Relaxed structures from a DFT study of these cases:
- a 2-atom Re cluster on bare TiC(100)
- a single Re adatom on bare TiC(100)
- a 3-atom Re cluster on bare TiC(100)
- a 4-atom Re cluster on bare TiC(100)
- a 5-atom Re cluster on bare TiC(100)
- a 6-atom Re cluster on bare TiC(100)

They can include metastable forms and reference structures, such as a clean host or a free molecule. Learned potentials proposed many of the starting structures, and made any amorphous part.

A slab (C52Re4Ti52, net moment 1.5 μB), relaxed in PBEsol with the first 52 atoms held:
108
Lattice="11.0156 0 0 0 11.0156 0 0 0 25" pbc="T T F"
C 0 0 2
Ti 2.118 0.424 2
C 4.237 0.847 2
Ti 6.355 1.271 2
C 8.474 1.695 2
Ti 10.592 2.118 2
C 1.695 2.542 2
Ti 3.813 2.966 2
C 5.932 3.389 2
Ti 8.05 3.813 2
C 10.168 4.237 2
Ti 1.271 4.66 2
C 3.389 5.084 2
Ti 5.508 5.508 2
C 7.626 5.932 2
Ti 9.745 6.355 2
C 0.847 6.779 2
Ti 2.966 7.202 2
C 5.084 7.626 2
Ti 7.202 8.05 2
C 9.321 8.474 2
Ti 0.424 8.897 2
C 2.542 9.321 2
Ti 4.66 9.745 2
C 6.779 10.168 2
Ti 8.897 10.592 2
Ti 0 0 4.16
C 2.118 0.424 4.16
Ti 4.237 0.847 4.16
C 6.355 1.271 4.16
Ti 8.474 1.695 4.16
C 10.592 2.118 4.16
Ti 1.695 2.542 4.16
C 3.813 2.966 4.16
Ti 5.932 3.389 4.16
C 8.05 3.813 4.16
Ti 10.168 4.237 4.16
C 1.271 4.66 4.16
Ti 3.389 5.084 4.16
C 5.508 5.508 4.16
Ti 7.626 5.932 4.16
C 9.745 6.355 4.16
Ti 0.847 6.779 4.16
C 2.966 7.202 4.16
Ti 5.084 7.626 4.16
C 7.202 8.05 4.16
Ti 9.321 8.474 4.16
C 0.424 8.897 4.16
Ti 2.542 9.321 4.16
C 4.66 9.745 4.16
Ti 6.779 10.168 4.16
C 8.897 10.592 4.16
C 0 0 6.259
Ti 2.125 0.426 6.285
C 4.238 0.85 6.303
Ti 6.356 1.276 6.264
C 8.462 1.701 6.308
Ti 10.59 2.125 6.285
C 1.701 2.554 6.308
Ti 3.819 2.971 6.266
C 5.929 3.392 6.291
Ti 8.044 3.819 6.266
C 10.165 4.238 6.303
Ti 1.276 4.66 6.264
C 3.392 5.086 6.291
Ti 5.508 5.508 6.265
C 7.623 5.929 6.291
Ti 9.739 6.356 6.264
C 0.85 6.778 6.303
Ti 2.971 7.197 6.266
C 5.086 7.623 6.291
Ti 7.197 8.044 6.266
C 9.315 8.462 6.308
Ti 0.426 8.89 6.285
C 2.554 9.315 6.308
Ti 4.66 9.739 6.264
C 6.778 10.165 6.303
Ti 8.89 10.59 6.285
Ti 0 -0.001 8.296
Ti 5.921 3.411 8.347
Ti 10.148 4.296 8.35
Ti 3.411 5.094 8.347
Ti 7.604 5.921 8.347
Ti 5.094 7.605 8.347
Ti 6.72 10.148 8.35
Ti 4.296 0.868 8.35
Ti 8.394 1.751 8.381
Ti 1.751 2.621 8.381
Ti 0.868 6.72 8.35
Ti 9.265 8.394 8.381
Ti 2.621 9.264 8.381
C 2.158 0.431 8.514
C 6.341 1.278 8.472
C 10.585 2.158 8.514
C 3.823 2.98 8.474
C 8.036 3.823 8.474
C 1.278 4.675 8.472
C 5.508 5.508 8.46
C 9.737 6.341 8.472
C 2.98 7.193 8.474
C 7.193 8.036 8.474
C 0.431 8.857 8.515
C 4.675 9.737 8.472
C 8.857 10.585 8.514
Re 1.646 0.33 10.379
Re 10.686 1.643 10.379
Re 0.33 9.372 10.38
Re 9.37 10.685 10.379

A slab (C52Re4Ti52, net moment 0.4 μB), relaxed in RPBE with the first 52 atoms held:
108
Lattice="11.0156 0 0 0 11.0156 0 0 0 25" pbc="T T F"
C 0 0 2
Ti 2.118 0.424 2
C 4.237 0.847 2
Ti 6.355 1.271 2
C 8.474 1.695 2
Ti 10.592 2.118 2
C 1.695 2.542 2
Ti 3.813 2.966 2
C 5.932 3.389 2
Ti 8.05 3.813 2
C 10.168 4.237 2
Ti 1.271 4.66 2
C 3.389 5.084 2
Ti 5.508 5.508 2
C 7.626 5.932 2
Ti 9.745 6.355 2
C 0.847 6.779 2
Ti 2.966 7.202 2
C 5.084 7.626 2
Ti 7.202 8.05 2
C 9.321 8.474 2
Ti 0.424 8.897 2
C 2.542 9.321 2
Ti 4.66 9.745 2
C 6.779 10.168 2
Ti 8.897 10.592 2
Ti 0 0 4.16
C 2.118 0.424 4.16
Ti 4.237 0.847 4.16
C 6.355 1.271 4.16
Ti 8.474 1.695 4.16
C 10.592 2.118 4.16
Ti 1.695 2.542 4.16
C 3.813 2.966 4.16
Ti 5.932 3.389 4.16
C 8.05 3.813 4.16
Ti 10.168 4.237 4.16
C 1.271 4.66 4.16
Ti 3.389 5.084 4.16
C 5.508 5.508 4.16
Ti 7.626 5.932 4.16
C 9.745 6.355 4.16
Ti 0.847 6.779 4.16
C 2.966 7.202 4.16
Ti 5.084 7.626 4.16
C 7.202 8.05 4.16
Ti 9.321 8.474 4.16
C 0.424 8.897 4.16
Ti 2.542 9.321 4.16
C 4.66 9.745 4.16
Ti 6.779 10.168 4.16
C 8.897 10.592 4.16
Ti 7.204 8.05 6.244
Ti 2.112 0.435 6.306
C 4.224 0.859 6.336
Ti 6.352 1.283 6.318
Ti 10.587 2.098 6.329
C 1.695 2.544 6.343
Ti 3.818 2.985 6.329
Ti 8.052 3.794 6.318
Ti 1.276 4.654 6.314
Ti 5.527 5.52 6.284
Ti 9.745 6.349 6.331
C 0.855 6.772 6.35
Ti 2.963 7.197 6.309
Ti 0.432 8.904 6.309
C 2.535 9.331 6.327
Ti 4.64 9.762 6.299
Ti 8.887 10.574 6.279
C 8.473 1.669 6.376
C 5.932 3.405 6.383
C 10.178 4.226 6.358
C 3.413 5.092 6.376
C 7.621 5.936 6.369
C 5.101 7.626 6.375
C 9.304 8.473 6.366
C 6.786 10.161 6.379
C 10.996 11.01 6.378
Ti 4.183 0.884 8.43
Ti 1.703 2.542 8.44
Ti 10.228 4.158 8.448
Ti 0.919 6.762 8.438
Ti 2.514 9.356 8.419
Ti 0.043 0.018 8.502
Ti 8.466 1.699 8.498
Ti 5.916 3.351 8.502
Ti 3.369 5.079 8.496
Ti 7.728 5.727 8.513
Ti 4.93 7.731 8.467
Ti 9.527 8.449 8.507
C 4.597 9.8 8.536
Ti 6.621 10.287 8.477
C 2.089 0.441 8.571
C 6.307 1.304 8.569
C 10.6 2.1 8.575
C 3.811 2.984 8.578
C 8.07 3.726 8.588
C 1.308 4.65 8.582
C 9.816 6.298 8.64
C 2.95 7.228 8.552
C 0.475 8.906 8.561
C 5.495 5.609 9.114
C 8.794 10.562 9.145
C 6.749 8.354 9.479
Re 6.574 6.667 10.467
Re 8.232 9.155 10.477
Re 9.24 6.681 10.569
Re 8.046 7.471 12.38

A slab (C52Re4Ti52), relaxed in PBEsol with the first 52 atoms held:
108
Lattice="11.0156 0 0 0 11.0156 0 0 0 25" pbc="T T F"
C 0 0 2
Ti 2.118 0.424 2
C 4.237 0.847 2
Ti 6.355 1.271 2
C 8.474 1.695 2
Ti 10.592 2.118 2
C 1.695 2.542 2
Ti 3.813 2.966 2
C 5.932 3.389 2
Ti 8.05 3.813 2
C 10.168 4.237 2
Ti 1.271 4.66 2
C 3.389 5.084 2
Ti 5.508 5.508 2
C 7.626 5.932 2
Ti 9.745 6.355 2
C 0.847 6.779 2
Ti 2.966 7.202 2
C 5.084 7.626 2
Ti 7.202 8.05 2
C 9.321 8.474 2
Ti 0.424 8.897 2
C 2.542 9.321 2
Ti 4.66 9.745 2
C 6.779 10.168 2
Ti 8.897 10.592 2
Ti 0 0 4.16
C 2.118 0.424 4.16
Ti 4.237 0.847 4.16
C 6.355 1.271 4.16
Ti 8.474 1.695 4.16
C 10.592 2.118 4.16
Ti 1.695 2.542 4.16
C 3.813 2.966 4.16
Ti 5.932 3.389 4.16
C 8.05 3.813 4.16
Ti 10.168 4.237 4.16
C 1.271 4.66 4.16
Ti 3.389 5.084 4.16
C 5.508 5.508 4.16
Ti 7.626 5.932 4.16
C 9.745 6.355 4.16
Ti 0.847 6.779 4.16
C 2.966 7.202 4.16
Ti 5.084 7.626 4.16
C 7.202 8.05 4.16
Ti 9.321 8.474 4.16
C 0.424 8.897 4.16
Ti 2.542 9.321 4.16
C 4.66 9.745 4.16
Ti 6.779 10.168 4.16
C 8.897 10.592 4.16
Ti 7.202 8.052 6.222
Ti 4.633 9.769 6.247
Ti 2.112 0.437 6.26
C 4.222 0.863 6.282
Ti 6.349 1.289 6.265
C 8.473 1.669 6.317
Ti 10.589 2.095 6.279
C 1.696 2.543 6.29
Ti 3.818 2.986 6.279
C 5.933 3.405 6.324
Ti 8.056 3.787 6.263
C 10.182 4.22 6.3
Ti 1.277 4.65 6.265
C 3.411 5.092 6.318
Ti 5.528 5.524 6.265
C 7.626 5.934 6.304
Ti 9.751 6.344 6.276
C 0.859 6.77 6.294
Ti 2.958 7.197 6.258
C 5.096 7.632 6.309
C 9.308 8.469 6.301
Ti 0.439 8.904 6.256
C 2.534 9.333 6.274
C 6.78 10.164 6.312
Ti 8.886 10.571 6.261
C 10.999 11.008 6.32
Ti 4.182 0.89 8.338
Ti 1.704 2.541 8.346
Ti 0.922 6.756 8.346
Ti 2.514 9.358 8.329
Ti 0.043 0.011 8.397
Ti 8.465 1.696 8.393
Ti 5.921 3.357 8.397
Ti 10.231 4.15 8.353
Ti 3.368 5.082 8.391
Ti 7.755 5.712 8.392
C 2.944 7.227 8.445
Ti 4.912 7.744 8.353
Ti 9.551 8.428 8.388
C 4.59 9.807 8.432
Ti 6.605 10.3 8.361
C 2.09 0.442 8.459
C 6.304 1.312 8.459
C 10.603 2.092 8.466
C 3.812 2.987 8.47
C 8.078 3.716 8.477
C 1.311 4.644 8.467
C 9.844 6.277 8.507
C 0.489 8.903 8.456
C 5.512 5.613 8.884
C 8.799 10.543 8.909
C 6.783 8.333 9.217
Re 6.57 6.688 10.249
Re 8.213 9.15 10.257
Re 9.215 6.698 10.381
Re 7.979 7.517 12.129

A slab (C52Re5Ti52, net moment 1.9 μB), relaxed in r2SCAN+rVV10 with the first 52 atoms held:
109
Lattice="11.0156 0 0 0 11.0156 0 0 0 25" pbc="T T F"
C 0 0 2
Ti 2.118 0.424 2
C 4.237 0.847 2
Ti 6.355 1.271 2
C 8.474 1.695 2
Ti 10.592 2.118 2
C 1.695 2.542 2
Ti 3.813 2.966 2
C 5.932 3.389 2
Ti 8.05 3.813 2
C 10.168 4.237 2
Ti 1.271 4.66 2
C 3.389 5.084 2
Ti 5.508 5.508 2
C 7.626 5.932 2
Ti 9.745 6.355 2
C 0.847 6.779 2
Ti 2.966 7.202 2
C 5.084 7.626 2
Ti 7.202 8.05 2
C 9.321 8.474 2
Ti 0.424 8.897 2
C 2.542 9.321 2
Ti 4.66 9.745 2
C 6.779 10.168 2
Ti 8.897 10.592 2
Ti 0 0 4.16
C 2.118 0.424 4.16
Ti 4.237 0.847 4.16
C 6.355 1.271 4.16
Ti 8.474 1.695 4.16
C 10.592 2.118 4.16
Ti 1.695 2.542 4.16
C 3.813 2.966 4.16
Ti 5.932 3.389 4.16
C 8.05 3.813 4.16
Ti 10.168 4.237 4.16
C 1.271 4.66 4.16
Ti 3.389 5.084 4.16
C 5.508 5.508 4.16
Ti 7.626 5.932 4.16
C 9.745 6.355 4.16
Ti 0.847 6.779 4.16
C 2.966 7.202 4.16
Ti 5.084 7.626 4.16
C 7.202 8.05 4.16
Ti 9.321 8.474 4.16
C 0.424 8.897 4.16
Ti 2.542 9.321 4.16
C 4.66 9.745 4.16
Ti 6.779 10.168 4.16
C 8.897 10.592 4.16
C 11.006 0.014 6.331
Ti 2.118 0.431 6.287
C 4.235 0.855 6.344
Ti 6.358 1.279 6.281
C 8.467 1.7 6.313
Ti 10.589 2.116 6.281
C 1.697 2.529 6.337
Ti 3.815 2.963 6.285
C 5.935 3.392 6.315
Ti 8.052 3.817 6.289
C 10.165 4.236 6.337
Ti 1.269 4.659 6.287
C 3.396 5.082 6.336
Ti 5.51 5.502 6.282
C 7.633 5.931 6.34
Ti 9.748 6.361 6.301
C 0.847 6.756 6.312
Ti 2.973 7.195 6.295
C 5.088 7.622 6.337
Ti 7.209 8.048 6.291
C 9.309 8.468 6.324
Ti 0.411 8.886 6.296
C 2.547 9.326 6.283
Ti 4.662 9.748 6.293
C 6.776 10.172 6.327
Ti 8.893 10.597 6.276
Ti 2.526 9.332 8.333
Ti 10.924 0.066 8.411
Ti 4.29 0.934 8.419
Ti 8.448 1.712 8.383
Ti 1.685 2.586 8.409
Ti 5.95 3.393 8.386
Ti 10.159 4.165 8.401
Ti 3.424 5.012 8.407
Ti 7.583 5.905 8.41
Ti 0.873 6.661 8.424
Ti 5.155 7.571 8.414
Ti 9.244 8.519 8.443
C 0.411 8.927 8.375
Ti 6.824 10.201 8.384
C 6.356 1.296 8.504
C 10.574 2.134 8.5
C 3.83 2.977 8.499
C 8.05 3.811 8.506
C 1.293 4.609 8.493
C 5.534 5.501 8.508
C 7.184 8.059 8.509
C 8.869 10.614 8.501
C 2.97 7.162 8.61
C 4.7 9.761 8.57
C 2.107 0.446 8.704
C 9.737 6.351 8.672
Re 0.566 8.79 10.266
Re 4.258 9.603 10.443
Re 10.211 6.846 10.453
Re 2.758 7.772 10.456
Re 2.183 10.739 10.512

A slab (C52Re5Ti52, net moment 2.5 μB), relaxed in r2SCAN+rVV10 with the first 52 atoms held:
109
Lattice="11.0156 0 0 0 11.0156 0 0 0 25" pbc="T T F"
C 0 0 2
Ti 2.118 0.424 2
C 4.237 0.847 2
Ti 6.355 1.271 2
C 8.474 1.695 2
Ti 10.592 2.118 2
C 1.695 2.542 2
Ti 3.813 2.966 2
C 5.932 3.389 2
Ti 8.05 3.813 2
C 10.168 4.237 2
Ti 1.271 4.66 2
C 3.389 5.084 2
Ti 5.508 5.508 2
C 7.626 5.932 2
Ti 9.745 6.355 2
C 0.847 6.779 2
Ti 2.966 7.202 2
C 5.084 7.626 2
Ti 7.202 8.05 2
C 9.321 8.474 2
Ti 0.424 8.897 2
C 2.542 9.321 2
Ti 4.66 9.745 2
C 6.779 10.168 2
Ti 8.897 10.592 2
Ti 0 0 4.16
C 2.118 0.424 4.16
Ti 4.237 0.847 4.16
C 6.355 1.271 4.16
Ti 8.474 1.695 4.16
C 10.592 2.118 4.16
Ti 1.695 2.542 4.16
C 3.813 2.966 4.16
Ti 5.932 3.389 4.16
C 8.05 3.813 4.16
Ti 10.168 4.237 4.16
C 1.271 4.66 4.16
Ti 3.389 5.084 4.16
C 5.508 5.508 4.16
Ti 7.626 5.932 4.16
C 9.745 6.355 4.16
Ti 0.847 6.779 4.16
C 2.966 7.202 4.16
Ti 5.084 7.626 4.16
C 7.202 8.05 4.16
Ti 9.321 8.474 4.16
C 0.424 8.897 4.16
Ti 2.542 9.321 4.16
C 4.66 9.745 4.16
Ti 6.779 10.168 4.16
C 8.897 10.592 4.16
C 11.013 0.002 6.331
Ti 2.121 0.424 6.285
C 4.24 0.852 6.312
Ti 6.355 1.271 6.277
C 8.47 1.691 6.312
Ti 10.589 2.118 6.285
C 1.697 2.54 6.331
Ti 3.819 2.963 6.285
C 5.936 3.386 6.312
Ti 8.047 3.807 6.285
C 10.165 4.229 6.341
Ti 1.271 4.659 6.3
C 3.397 5.08 6.341
Ti 5.508 5.505 6.284
C 7.624 5.929 6.331
Ti 9.743 6.355 6.3
C 0.847 6.779 6.313
Ti 2.967 7.203 6.3
C 5.086 7.628 6.331
Ti 7.202 8.053 6.285
C 9.313 8.477 6.341
Ti 0.423 8.899 6.3
C 2.546 9.329 6.341
Ti 4.663 9.75 6.285
C 6.775 10.171 6.312
Ti 8.892 10.595 6.285
Ti 10.99 0.062 8.403
Ti 4.263 0.866 8.384
Ti 8.447 1.676 8.384
Ti 1.72 2.48 8.403
Ti 5.95 3.363 8.384
Ti 10.098 4.134 8.425
Ti 3.492 5.014 8.425
Ti 7.564 5.906 8.403
Ti 0.847 6.779 8.404
Ti 5.146 7.652 8.403
Ti 9.219 8.544 8.425
Ti 2.612 9.423 8.425
Ti 6.76 10.195 8.384
C 2.134 0.445 8.497
C 6.355 1.271 8.493
C 10.576 2.097 8.497
C 3.839 2.956 8.496
C 8.04 3.788 8.496
C 5.529 5.492 8.497
C 7.181 8.066 8.497
C 4.671 9.77 8.496
C 8.872 10.602 8.496
C 1.285 4.597 8.558
C 9.681 6.341 8.558
C 3.029 7.216 8.558
C 0.41 8.961 8.558
Re 1.192 5.056 10.428
Re 10.141 6.435 10.428
Re 2.571 7.124 10.428
Re 0.503 8.502 10.428
Re 0.849 6.779 12.175

A slab (C52Re5Ti52), relaxed in RPBE with the first 52 atoms held:
109
Lattice="11.0156 0 0 0 11.0156 0 0 0 25" pbc="T T F"
C 0 0 2
Ti 2.118 0.424 2
C 4.237 0.847 2
Ti 6.355 1.271 2
C 8.474 1.695 2
Ti 10.592 2.118 2
C 1.695 2.542 2
Ti 3.813 2.966 2
C 5.932 3.389 2
Ti 8.05 3.813 2
C 10.168 4.237 2
Ti 1.271 4.66 2
C 3.389 5.084 2
Ti 5.508 5.508 2
C 7.626 5.932 2
Ti 9.745 6.355 2
C 0.847 6.779 2
Ti 2.966 7.202 2
C 5.084 7.626 2
Ti 7.202 8.05 2
C 9.321 8.474 2
Ti 0.424 8.897 2
C 2.542 9.321 2
Ti 4.66 9.745 2
C 6.779 10.168 2
Ti 8.897 10.592 2
Ti 0 0 4.16
C 2.118 0.424 4.16
Ti 4.237 0.847 4.16
C 6.355 1.271 4.16
Ti 8.474 1.695 4.16
C 10.592 2.118 4.16
Ti 1.695 2.542 4.16
C 3.813 2.966 4.16
Ti 5.932 3.389 4.16
C 8.05 3.813 4.16
Ti 10.168 4.237 4.16
C 1.271 4.66 4.16
Ti 3.389 5.084 4.16
C 5.508 5.508 4.16
Ti 7.626 5.932 4.16
C 9.745 6.355 4.16
Ti 0.847 6.779 4.16
C 2.966 7.202 4.16
Ti 5.084 7.626 4.16
C 7.202 8.05 4.16
Ti 9.321 8.474 4.16
C 0.424 8.897 4.16
Ti 2.542 9.321 4.16
C 4.66 9.745 4.16
Ti 6.779 10.168 4.16
C 8.897 10.592 4.16
Ti 2.117 0.432 6.308
Ti 6.358 1.279 6.305
C 8.467 1.699 6.338
Ti 10.59 2.117 6.307
Ti 3.814 2.964 6.312
C 5.935 3.392 6.339
Ti 8.052 3.816 6.314
Ti 1.269 4.66 6.316
Ti 5.51 5.503 6.308
Ti 9.747 6.361 6.329
C 0.848 6.759 6.346
Ti 2.972 7.195 6.323
Ti 7.209 8.048 6.315
Ti 0.414 8.886 6.334
C 2.545 9.326 6.321
Ti 4.659 9.747 6.324
Ti 8.893 10.596 6.302
C 11.008 0.012 6.361
C 4.234 0.853 6.372
C 1.697 2.53 6.363
C 10.166 4.236 6.364
C 3.395 5.082 6.36
C 7.633 5.931 6.366
C 5.086 7.623 6.366
C 9.309 8.467 6.353
C 6.777 10.171 6.351
Ti 8.449 1.71 8.433
Ti 5.95 3.394 8.434
C 0.408 8.925 8.449
Ti 2.528 9.335 8.408
Ti 6.823 10.198 8.429
Ti 10.925 0.065 8.467
Ti 4.29 0.937 8.472
Ti 1.685 2.585 8.462
Ti 10.157 4.167 8.452
Ti 3.423 5.015 8.457
Ti 7.584 5.904 8.461
Ti 0.868 6.666 8.488
Ti 5.154 7.568 8.466
Ti 9.246 8.518 8.502
C 6.357 1.294 8.576
C 10.574 2.134 8.569
C 3.832 2.98 8.565
C 8.05 3.809 8.572
C 1.294 4.61 8.561
C 5.535 5.496 8.574
C 7.182 8.059 8.582
C 8.867 10.615 8.569
C 2.977 7.163 8.693
C 4.702 9.763 8.655
C 2.112 0.451 8.81
C 9.729 6.342 8.76
Re 0.551 8.79 10.366
Re 10.181 6.839 10.562
Re 2.762 7.76 10.553
Re 4.265 9.597 10.551
Re 2.182 10.75 10.629

A slab (C52Re5Ti52), relaxed in PBEsol with the first 52 atoms held:
109
Lattice="11.0156 0 0 0 11.0156 0 0 0 25" pbc="T T F"
C 0 0 2
Ti 2.118 0.424 2
C 4.237 0.847 2
Ti 6.355 1.271 2
C 8.474 1.695 2
Ti 10.592 2.118 2
C 1.695 2.542 2
Ti 3.813 2.966 2
C 5.932 3.389 2
Ti 8.05 3.813 2
C 10.168 4.237 2
Ti 1.271 4.66 2
C 3.389 5.084 2
Ti 5.508 5.508 2
C 7.626 5.932 2
Ti 9.745 6.355 2
C 0.847 6.779 2
Ti 2.966 7.202 2
C 5.084 7.626 2
Ti 7.202 8.05 2
C 9.321 8.474 2
Ti 0.424 8.897 2
C 2.542 9.321 2
Ti 4.66 9.745 2
C 6.779 10.168 2
Ti 8.897 10.592 2
Ti 0 0 4.16
C 2.118 0.424 4.16
Ti 4.237 0.847 4.16
C 6.355 1.271 4.16
Ti 8.474 1.695 4.16
C 10.592 2.118 4.16
Ti 1.695 2.542 4.16
C 3.813 2.966 4.16
Ti 5.932 3.389 4.16
C 8.05 3.813 4.16
Ti 10.168 4.237 4.16
C 1.271 4.66 4.16
Ti 3.389 5.084 4.16
C 5.508 5.508 4.16
Ti 7.626 5.932 4.16
C 9.745 6.355 4.16
Ti 0.847 6.779 4.16
C 2.966 7.202 4.16
Ti 5.084 7.626 4.16
C 7.202 8.05 4.16
Ti 9.321 8.474 4.16
C 0.424 8.897 4.16
Ti 2.542 9.321 4.16
C 4.66 9.745 4.16
Ti 6.779 10.168 4.16
C 8.897 10.592 4.16
C 11.004 0.015 6.304
Ti 2.116 0.436 6.271
C 4.236 0.855 6.316
Ti 6.358 1.28 6.262
C 8.467 1.7 6.288
Ti 10.59 2.118 6.263
C 1.696 2.532 6.31
Ti 3.815 2.964 6.268
C 5.935 3.391 6.29
Ti 8.052 3.816 6.27
C 10.166 4.235 6.31
Ti 1.27 4.658 6.269
C 3.397 5.08 6.307
Ti 5.511 5.502 6.264
C 7.632 5.932 6.313
Ti 9.746 6.36 6.287
C 0.849 6.756 6.286
Ti 2.974 7.19 6.275
C 5.089 7.621 6.31
Ti 7.208 8.048 6.27
C 9.307 8.469 6.298
Ti 0.411 8.887 6.269
C 2.544 9.325 6.253
Ti 4.661 9.748 6.276
C 6.777 10.171 6.299
Ti 8.891 10.597 6.258
Ti 8.45 1.711 8.343
Ti 5.949 3.393 8.344
C 0.406 8.93 8.331
Ti 2.523 9.328 8.291
Ti 6.821 10.199 8.342
Ti 10.925 0.064 8.37
Ti 4.288 0.933 8.379
Ti 1.686 2.583 8.372
Ti 10.159 4.17 8.361
Ti 3.424 5.015 8.366
Ti 7.586 5.906 8.369
Ti 0.875 6.667 8.381
Ti 5.153 7.567 8.374
Ti 9.248 8.522 8.403
C 6.356 1.294 8.471
C 10.575 2.135 8.465
C 3.831 2.978 8.461
C 8.051 3.811 8.468
C 1.296 4.609 8.46
C 5.535 5.496 8.468
C 7.181 8.061 8.479
C 4.698 9.76 8.517
C 8.866 10.618 8.463
C 9.736 6.35 8.604
C 2.977 7.164 8.553
C 2.111 0.441 8.653
Re 0.562 8.788 10.217
Re 10.196 6.846 10.384
Re 2.757 7.77 10.389
Re 4.246 9.594 10.383
Re 2.183 10.733 10.453

A slab (C52Re5Ti52, net moment 2 μB), relaxed in RPBE with the first 52 atoms held:
109
Lattice="11.0156 0 0 0 11.0156 0 0 0 25" pbc="T T F"
C 0 0 2
Ti 2.118 0.424 2
C 4.237 0.847 2
Ti 6.355 1.271 2
C 8.474 1.695 2
Ti 10.592 2.118 2
C 1.695 2.542 2
Ti 3.813 2.966 2
C 5.932 3.389 2
Ti 8.05 3.813 2
C 10.168 4.237 2
Ti 1.271 4.66 2
C 3.389 5.084 2
Ti 5.508 5.508 2
C 7.626 5.932 2
Ti 9.745 6.355 2
C 0.847 6.779 2
Ti 2.966 7.202 2
C 5.084 7.626 2
Ti 7.202 8.05 2
C 9.321 8.474 2
Ti 0.424 8.897 2
C 2.542 9.321 2
Ti 4.66 9.745 2
C 6.779 10.168 2
Ti 8.897 10.592 2
Ti 0 0 4.16
C 2.118 0.424 4.16
Ti 4.237 0.847 4.16
C 6.355 1.271 4.16
Ti 8.474 1.695 4.16
C 10.592 2.118 4.16
Ti 1.695 2.542 4.16
C 3.813 2.966 4.16
Ti 5.932 3.389 4.16
C 8.05 3.813 4.16
Ti 10.168 4.237 4.16
C 1.271 4.66 4.16
Ti 3.389 5.084 4.16
C 5.508 5.508 4.16
Ti 7.626 5.932 4.16
C 9.745 6.355 4.16
Ti 0.847 6.779 4.16
C 2.966 7.202 4.16
Ti 5.084 7.626 4.16
C 7.202 8.05 4.16
Ti 9.321 8.474 4.16
C 0.424 8.897 4.16
Ti 2.542 9.321 4.16
C 4.66 9.745 4.16
Ti 6.779 10.168 4.16
C 8.897 10.592 4.16
Ti 2.121 0.424 6.311
C 4.239 0.85 6.339
Ti 6.355 1.271 6.303
C 8.471 1.692 6.339
Ti 10.589 2.118 6.311
Ti 3.818 2.963 6.311
C 5.934 3.387 6.339
Ti 8.047 3.808 6.311
Ti 1.271 4.66 6.332
Ti 5.508 5.505 6.311
Ti 9.744 6.356 6.332
C 0.847 6.779 6.345
Ti 2.966 7.202 6.332
Ti 7.202 8.053 6.311
Ti 0.424 8.898 6.332
Ti 4.663 9.749 6.311
C 6.776 10.171 6.339
Ti 8.892 10.595 6.312
C 11.013 0.002 6.358
C 1.697 2.54 6.358
C 10.165 4.23 6.369
C 3.397 5.08 6.369
C 7.624 5.929 6.358
C 5.086 7.628 6.358
C 9.314 8.477 6.369
C 2.546 9.328 6.369
Ti 4.262 0.863 8.436
Ti 8.448 1.679 8.436
Ti 5.947 3.364 8.436
Ti 6.763 10.194 8.436
Ti 10.992 0.061 8.453
Ti 1.719 2.482 8.453
Ti 10.103 4.143 8.48
Ti 3.483 5.019 8.48
Ti 7.566 5.907 8.453
Ti 0.847 6.779 8.468
Ti 5.145 7.65 8.453
Ti 9.227 8.538 8.481
Ti 2.607 9.415 8.481
C 2.134 0.443 8.568
C 6.355 1.271 8.563
C 10.577 2.099 8.568
C 3.838 2.952 8.567
C 8.036 3.788 8.567
C 1.284 4.595 8.625
C 5.527 5.492 8.568
C 9.68 6.342 8.625
C 3.031 7.216 8.625
C 7.183 8.065 8.568
C 0.41 8.962 8.626
C 4.674 9.769 8.567
C 8.873 10.605 8.567
Re 1.195 5.046 10.521
Re 10.13 6.431 10.521
Re 2.58 7.126 10.521
Re 0.5 8.511 10.521
Re 0.847 6.779 12.303
